crystal; case; functional; remark; result
pristine Ru(0001); "tetrakis(ethylmethylamido)hafnium adsorbed on a full inhibitor layer of bis(dimethylamino)dimethylsilane (bound by SiMe2(NMe2)2 → SiC6H17N2* + ½ H2; 1.9 per nm²), less one molecule per cell,, 1.57 nm² surface unit cell, gas-phase pressure of 10 Pa"; transition-state theory on rev-vdW-DF2//r2SCAN+rVV10; "not checked against measurements; with estimated vibrations"; lg θeq for molecular adsorption at 250 °C, with no reactions considered -6.1
a-Si3N4 with an areal density of 4.3 per nm² for NH2 and 4.3 per nm² for NH; "H2O adsorbed on a full inhibitor layer of pivalic acid (bound by tBuCOOH + NH2* → C5H9O2* + NH3; 3.4 per nm²), 1.16 nm² surface unit cell, gas-phase pressure of 10 Pa"; transition-state theory on r2SCAN+rVV10; "this method missed its lab check on layers' densities and losses; one patch of a glass that a learned potential made; the slab has a lower form"; lg θeq for molecular adsorption at 250 °C, with no reactions considered -8.1
methylated a-SiO2 representing SiOCH, with surface densities of 2.8 nm⁻² for Si-CH3 and 1.4 nm⁻² for OH; "HfCl4 adsorbed on a full inhibitor layer of butylphosphonic acid (bound by BuPO3H2 + OH* → PC4H10O3* + H2O; 0.7 per nm²), 1.45 nm² surface unit cell, gas-phase pressure of 10 Pa"; transition-state theory on ωB97M-V//r2SCAN+rVV10; "not checked against measurements; one patch of a glass that a learned potential made; the slab may have a lower form; with estimated vibrations"; lg θeq for molecular adsorption at 250 °C, with no reactions considered 0.0
Si(100)-(2×1), with one OH and one H on each dimer, and every OH on the same side of the row; butanethiol adsorbed, 1.18 nm² cell, gas at 10 Pa; transition-state theory on ωB97M-V//r2SCAN+rVV10; not checked against measurements; lg θeq for molecular adsorption at 250 °C, with no reactions considered -8.3
pristine W(110); "pentakis(dimethylamido)tantalum adsorbed on a full inhibitor layer of (dimethylamino)trimethylsilane (bound by SiMe3(NMe2) → SiC5H14N* + ½ H2; 2.0 per nm²), less one molecule per cell,, 1.48 nm² surface unit cell, gas-phase pressure of 10 Pa"; transition-state theory on r2SCAN+rVV10; "not checked against measurements; its electronic state is in doubt; with estimated vibrations"; lg θeq for molecular adsorption at 250 °C, with no reactions considered -3.8
clean TiN(100); diethyl sulfide adsorbed, 1.16 nm² surface unit cell, gas-phase pressure of 10 Pa; transition-state theory on optB88-vdW//r2SCAN+rVV10; not checked against measurements; lg θeq for molecular adsorption at 250 °C, with no reactions considered -3.1
pristine Mo(110); "MoO2Cl2 adsorbed on a full inhibitor layer of HCOOH (bound by HCOOH → CHO2* + ½ H2; 7.2 per nm²), 1.54 nm² surface unit cell, gas-phase pressure of 10 Pa"; transition-state theory on optB88-vdW//r2SCAN+rVV10; "not checked against measurements; the adsorbed precursor is ionized, so this holds only at about one per cell; with estimated vibrations"; lg θeq for molecular adsorption at 400 °C, with no reactions considered -7.4
(3 NH2 + 1 NH3) per 4 top Al atoms on AlN(0001); ethanol adsorbed, 1.00 nm² surface unit cell, gas-phase pressure of 10 Pa; transition-state theory on HSE06-D3(BJ)//r2SCAN+rVV10; "not checked against measurements; the polar slab has an unscreened field"; lg θeq for molecular adsorption at 250 °C, with no reactions considered -8.3
amorphous Al2O3 surface with an OH density of 7.2 nm⁻²; "trimethylaluminium adsorbed on a full inhibitor layer of bis(dimethylamino)dimethylsilane (bound by SiMe2(NMe2)2 + H* → SiC4H12N* + C2H7N; 1.8 per nm²), 1.11 nm² surface unit cell, gas-phase pressure of 10 Pa"; transition-state theory on rev-vdW-DF2//r2SCAN+rVV10; "not checked against measurements; one patch of a glass that a learned potential made; the slab has a lower form; with estimated vibrations"; lg θeq for molecular adsorption at 250 °C, with no reactions considered -1.5
amorphous HfO2 surface with an OH density of 6.7 nm⁻²; "HfCl4 adsorbed on a full inhibitor layer of trimethoxy(propyl)silane (bound by Si(nPr)(OMe)3 + H* → SiC5H13O2* + CH4O; 2.5 per nm²), 1.19 nm² surface unit cell, gas-phase pressure of 10 Pa"; transition-state theory on ωB97M-V//r2SCAN+rVV10; "not checked against measurements; it binds more strongly between the inhibitors; one patch of a glass that a learned potential made; rates may be too high at low temperature; with estimated vibrations"; lg θeq for molecular adsorption at 250 °C, with no reactions considered -1.7
O-bound (ethylcyclopentadienyl)ruthenium fragment from the reaction of (EtCp)2Ru with surface O-H (byproduct EtCpH) on amorphous Ta2O5 having 4.7 OH per nm²; H2 adsorbed, 1.27 nm² surface unit cell, gas-phase pressure of 10 Pa; transition-state theory on optB88-vdW//r2SCAN+rVV10; "not checked against measurements; one patch of a glass that a learned potential made; the adsorbed molecule has a nearly broken bond; the slab has a lower form"; lg θeq for molecular adsorption at 250 °C, with no reactions considered -7.4
hydroxylated m-ZrO2(-111) with 4.5 × 10¹⁴ bridging OH/cm²; "HfCl4 adsorbed on a full inhibitor layer of bis(dimethylamino)dimethylsilane (bound by SiMe2(NMe2)2 + H* → SiC4H12N* + C2H7N; 2.3 per nm²), less one molecule per cell,, 1.33 nm² surface unit cell, gas-phase pressure of 10 Pa"; transition-state theory on HSE06-D3(BJ)//r2SCAN+rVV10; "not checked against measurements; with estimated vibrations"; lg θeq for molecular adsorption at 250 °C, with no reactions considered 0.0